With GGA-PBEsol, we obtain for the (11-20) surface of Ga5N2PAs2 (R3m) (3.6 Å film) an ionisation energy of 5.58 eV.

With GGA-PBEsol, we obtain for the (010) surface of CuLaCaTe₃ (P2₁/m) (t_film = 8.6 Å) an ionisation energy of 4.63 eV.